First-principles data

With r2SCAN+rVV10, we obtain for CuInS2(103) (I-42d) with a FeP2(010) (Pnnm) overlayer a work of separation W_sep of 1.23 J/m2, a shortest distance across the interface of 2.08 Å and an interface dipole potential step ΔV of -0.299 eV.

With r2SCAN+rVV10, we obtain for YCu5(0001) (P6/mmm) with a Zr(0001) (P6_3/mmc) overlayer a work of separation W_sep of 3.44 J/m2, a shortest distance across the interface of 2.54 Å and a work function of Zr minus that of YCu5 of -0.263 eV.

With r2SCAN+rVV10, we obtain for W(110) (Im-3m) with a TaGe2(10-10) (P6_222) overlayer a work of separation W_sep of 4.36 J/m2, a shortest distance across the interface of 2.47 Å and a work function of TaGe2 minus that of W of -0.932 eV.

Calculations on BaBr2(001) (Pnma) with a CuCrO2(11-20) (R-3m) overlayer with r2SCAN+rVV10 yield a work of separation W_sep of 0.687 J/m2, a shortest distance across the interface of 2.54 Å and an interface dipole potential step ΔV of 0.274 eV.